Computed values

V5Si3B (space group P63/mcm) was studied in DFT-r2SCAN, where its net magnetic moment equals 0.0 μB per atom.